RPBE//r2SCAN+rVV10 run on sixfold-coordinated site on ScF3(100), reaction Sc(OCH3)* + 2 F* → Sc vacancy + ScF2(OCH3)(g) at a top Sc atom (originally bonded to 6 F), 1.62 nm² cell (remark: not checked against measurements; includes a rearrangement of the surface; the vacancy's form may be peculiar to r2SCAN+rVV10) finished: desorption energy of the etching product = 4.06 eV